First-principles data

1. ordered CaSe<sub>0.8</sub>Te<sub>0.2</sub> (I4/m): optB88-vdW volume 27.5 Å³/atom
2. In<sub>7</sub>PAs<sub>6</sub> (R3m), uniaxially strained by +2% along [11-20], zero transverse strain: HSE06 calculated smallest direct gap 0.318 eV, energy relative to the unstrained cell 3.650 meV/atom, uniaxial stress, positive in tension 2.074 GPa
3. AlB<sub>4</sub>N<sub>5</sub> (I-4m2), under an applied pressure of 10 GPa: PBEsol lowest optical phonon at the zone centre (negative if imaginary) 241.5 cm⁻¹, mean lattice thermal conductivity at 300 K 282.2 W/(m K), lattice thermal conductivity across the c axis at 300 K 348.3 W/(m K), mean lattice thermal conductivity at 300 K with a single isotope of each element 328.5 W/(m K)
4. ScPd<sub>6</sub>Sb (P4/mmm): PET-OMAD-S (machine-learned potential) lowest optical phonon at the zone centre (negative if imaginary) 59.98 cm⁻¹
5. SnHfO<sub>3</sub> (R3m), biaxial ε<sub>∥</sub> = -1.5%, (0001) plane: PBEsol static dielectric constant 25.7
6. T′-La2CuO4 (I4/mmm): PBEsol resistivity from phonons at 300 K (in the basal plane) 18.15 μΩ cm, resistivity from phonons at 300 K (along c) 19810 μΩ cm, electron-phonon coupling constant λ 0.173, electrons' mean free path at 300 K 14.61 nm
7. WTi (Fd-3m): r²SCAN+SOC calculated band gap 0.00 eV
8. InAl2As2P (Pm): r²SCAN0 calculated smallest direct gap 3.083 eV
9. PbBi<sub>2</sub>S<sub>4</sub> (R-3m): r²SCAN+rVV10 electron effective mass 0.24 m_e
10. ordered Mg<sub>0.2</sub>Hg<sub>0.8</sub>O (I-4): MACE-MPA-0 (machine-learned potential) (remark: doubtful: the cell is unstable against strain in DFT) bulk modulus 93 GPa
11. W<sub>2</sub>SiC (Imm2): HISS density of states within about 0.2 eV of the Fermi level 0.173 states/eV per atom, mean Fermi velocity 5.575 10⁵ m/s
12. MgHfZrPd (P4mm): WC density of states within about 0.4 eV of the Fermi level 0.608 states/eV per atom
13. Ba<sub>2</sub>TiMnO<sub>6</sub> (Fm-3m), in the unit cell of Ba<sub>2</sub>ZrMnO<sub>6</sub>: HSE06 calculated band gap 1.83 eV
14. MgIn<sub>2</sub>SeS<sub>2</sub>Te (P1), in the unit cell of MgGa<sub>2</sub>SeS<sub>2</sub>Te: mBJ calculated smallest direct gap 2.304 eV
15. LaPdGa2Si (Imm2): HSE06 density of states within about 0.2 eV of the Fermi level 0.195 states/eV per atom
16. TiNbCN (I-4m2): HSE06 (remark: doubtful: it includes the strain energy of another functional's geometry) formation energy -1.19 eV/atom